Simulation summary

Crystal	Space group	Case	Method	Remark	Result
La2MgPd4Al3	P-4m2	(001) surface, ending in La over Al and, on the other side, ending in Pd over MgAl	DFT-r2SCAN	-	mean specific surface energy 1.30 J/m2; tensile surface stress averaged over both faces and all in-plane directions 0.5 N/m
half-Heusler TaCoSn	F$\bar{4}$3m, no. 216	Ta monovacancy	r²SCAN with HSE06 band edges	-	number of singly occupied orbitals in the -1 charge state 2; number of singly occupied orbitals in the -2 charge state 3; number of singly occupied orbitals in the -3 charge state 2
NiCu$_3$	Pmmm, no. 47	(001)-oriented surface, outermost layer half a plane of Cu, subsurface Cu and Ni	DFT-r2SCAN	-	isotropic surface stress f (tensile positive) 1.8 N/m
Gd$_{0.625}$Y$_{0.375}$VO$_3$	Pnma, no. 62	random substitutional alloy	r²SCAN+U	-	average sphere-integrated spin moment magnitude per Gd atom 6.83 μB; average sphere-integrated spin moment magnitude per V atom 1.52 μB
Sr$_3$Cu$_2$Sc$_2$O$_5$S$_2$	I4/mmm, no. 139	(103)-oriented surface, outermost layer ScO (out of CuScO$_2$), subsurface O, from the bulk band edges	DFT-HSE06	-	valence band maximum below the vacuum level 3.99 eV
BaZnPF	P4/nmm	(100) surface, ending in BaZnPF over BaZnPF, from the bulk band edges	DFT-HSE06	-	valence band maximum below the vacuum level 3.83 eV
C15 LaNi2	Fd-3m	dilute Si solute	DFT-r2SCAN	it replaces Ni	E$_{sol}$ at the solubility limit 0.85 eV; volume change 3.9 Å³ per solute atom; strongest solute–vacancy binding energy among neighboring sites 0.13 eV
monoclinic ZrO2	P21/c	C on O's site next to Hf on Zr's site	DFT-HSE06	-	metastable (+/0) charge transition level above the VBM 3.04 eV; metastable (+/0) charge transition level below the CBM 2.17 eV; metastable (0/−) charge transition level above the VBM 3.03 eV; metastable (0/−) charge transition level below the CBM 2.18 eV; metastable (−/2−) charge transition level above the VBM 2.79 eV; metastable (−/2−) charge transition level below the CBM 2.41 eV
NaCuZrS$_3$	Cmcm, no. 63	Cu-on-Zr antisite defect	DFT-HSE06	-	(−/2−) charge transition level above the VBM 0.17 eV; (−/2−) charge transition level below the CBM 1.24 eV; (2−/3−) charge transition level above the VBM 0.72 eV; (2−/3−) charge transition level below the CBM 0.68 eV
ordered Cd$_{0.5}$Zn$_{0.5}$S	P$\bar{4}$m2, no. 115	Li atom occupying a Cd lattice site, in the growth that favours it most	r²SCAN with HSE06 band edges	-	defect formation energy with E$_F$ halfway between the VBM and CBM 0.12 eV
C$_6$H$_6$NNaO$_3$S	P2$_1$/c, no. 14	F atom occupying an O lattice site, site 4e at 0.09 0.24 0.46	DFT-HSE06	-	(+/−) charge transition level above the VBM 1.93 eV; (+/−) charge transition level below the CBM 2.20 eV
Cd$_2$SiAs$_4$	Pnma, no. 62	Cd monovacancy, in the growth that favours it most	r²SCAN with HSE06 band edges	further charges may be stable	formation energy in the 0 charge state with the Fermi level at the valence band maximum 1.09 eV; formation energy in the -1 charge state with the Fermi level at the valence band maximum 1.11 eV; formation energy in the -2 charge state with the Fermi level at the valence band maximum 1.19 eV
BaGaAlTe4	P4/nbm	V on Ga's site	r²SCAN+rVV10 with HSE06 band edges	-	(+/0) charge transition level above the VBM 0.35 eV; (+/0) charge transition level below the CBM 1.31 eV
Bi$_2$Te$_2$Se$_{0.867}$S$_{0.133}$	R$\bar{3}$m, no. 166	random substitutional alloy	DFT-HSE06	-	theoretical bowing constant of the band gap 0.15 eV
ThRu4P12	Im-3	(110) surface, ending in half a plane of P over P and, on the other side, ending in half a plane of P over Ru2P2	DFT-r2SCAN	-	mean specific surface energy 1.77 J/m2; tensile surface stress averaged over both faces and all in-plane directions 0.2 N/m
AgGeSiP$_3$	Cm, no. 8	Ge monovacancy	r²SCAN with HSE06 band edges	further charges may be stable	(0/−) charge transition level above the VBM 0.12 eV; (0/−) charge transition level below the CBM 0.20 eV; (−/2−) charge transition level above the VBM 0.18 eV; (−/2−) charge transition level below the CBM 0.13 eV